Computed values

Crystal & Space group & Case & measured & Functional & Remark & Result \\
\hline
Br$_{3}$CaIn & R3m, no. 160 & - & - & TASK & - & calculated smallest direct gap 5.614 eV \\
K2O8IBr & I-4m2 & - & - & DD-r²SCANH & - & calculated smallest direct gap 6.987 eV \\
HgPbSSe & Cm, no. 8 & - & - & DFT-HSE06 & - & calculated smallest direct gap 1.513 eV \\
ZrSnS4 & P-4m2 & -2% uniaxial strain along [001] & - & DFT-HSE06 & - & calculated smallest direct gap 1.868 eV; energy relative to the unstrained cell 1.531 meV/atom; uniaxial stress, positive in tension -0.974 GPa \\
I$_{6}$In$_{2}$LaNa & R3, no. 146 & - & - & DFT-HSE06 & - & calculated smallest direct gap 3.523 eV; hole mass (harmonic mean over directions) 1.191 m_e \\
Tl2Al2Se3S & Pm & - & - & DFT-HSE06 & - & calculated smallest direct gap 3.242 eV; median energy of the optical transitions 5.794 eV \\
K$_{2}$Pt$_{4}$S$_{5}$Se & Cm, no. 8 & on the lattice of Rb2Pt4SeS5 & - & evGW0@r²SCAN & - & calculated smallest direct gap 2.334 eV \\
Cd$_{4}$Mg$_{3}$S$_{2}$Te$_{6}$Zn & Cm, no. 8 & +1.5% shear strain between [010] and [100] & - & DFT-PBEsol & - & calculated smallest direct gap 0.925 eV \\
Y2Se3 & P-3m1 & +2.25% shear strain between [1-100] and [0001] & - & DFT-HSE06 & - & calculated smallest direct gap 2.273 eV; hole mass (harmonic mean over directions) 0.289 m_e; median energy of the optical transitions 5.229 eV \\
BiInO3 & Pna21 & - & - & DFT-r2SCAN & - & calculated smallest direct gap 3.531 eV \\
NbO$_{10}$Ta$_{3}$ & Cm, no. 8 & -1.6% biaxial strain in the (001) plane & - & r²SCAN+rVV10 & - & calculated smallest direct gap 2.962 eV \\
C$_{8}$H$_{6}$S$_{2}$ & P2$_{1}$/c, no. 14 & - & - & DD-r²SCANH & - & calculated smallest direct gap 4.852 eV \\
cubic indium mononitride & - & at 10 GPa & InN (zincblende, F-43m) at ambient pressure: band gap 0.61 eV (direct) & B3LYP & - & calculated smallest direct gap 1.063 eV \\
Cu$_{2}$Se$_{2}$TeTi & Imm2, no. 44 & - & - & DFT-PBEsol & - & calculated smallest direct gap 0.420 eV \\
Pb$_{5}$SrTe$_{6}$ & C2/m, no. 12 & +1.5% biaxial strain in the (001) plane & - & revPBE0 & - & calculated smallest direct gap 2.216 eV \\
Al$_{2}$AsIn$_{4}$P$_{5}$ & P3m1, no. 156 & on the lattice of In4Ga2P5As & - & GW (G0W0@r²SCAN) & - & calculated smallest direct gap 1.563 eV \\
silver gallium disulfide & R$\bar{3}$m, no. 166 & +1.5% shear strain between [11-20] and [1-100] & unstrained AgGaS2 (chalcopyrite, I-42d): band gap 2.55 eV & DFT-PBEsol & - & calculated smallest direct gap 1.231 eV \\
Sn2BiScSe2S3 & Cm & +1.2% biaxial strain in the (001) plane & - & DFT-HSE06 & - & calculated smallest direct gap 1.134 eV \\
Kr & Fm-3m & at 8 GPa & Kr (solid, Fm-3m) at ambient pressure: band gap 11.7 eV (from Wannier series limit, n=2 and 3 lines, optical exciton series) & rev-vdW-DF2 & - & calculated smallest direct gap 7.664 eV \\
C$_{10}$H$_{4}$F$_{2}$O$_{2}$S & Pnma, no. 62 & - & - & HSE06+D3 & - & calculated smallest direct gap 4.674 eV \\
MgPb$_{4}$SSe$_{4}$ & I4/m, no. 87 & +1% biaxial strain in the (001) plane, other dimensions held & - & SG4 & doubtful: the k-points may have missed a band edge, or a crossing of bands & calculated smallest direct gap 0.852 eV \\
O$_{6}$ScTaZr & P4$_{2}$nm, no. 102 & at 5 GPa & - & DFT-HSE06 & - & calculated smallest direct gap 4.766 eV \\
Br$_{6}$Na$_{2}$Pd & R$\bar{3}$, no. 148 & on the lattice of Na2PdCl6 & - & MN12-SX & - & calculated smallest direct gap 1.962 eV \\
Al$_{3}$As$_{4}$In$_{3}$P$_{2}$ & Cm, no. 8 & - & - & GW (G0W0@r²SCAN) & - & calculated smallest direct gap 1.763 eV \\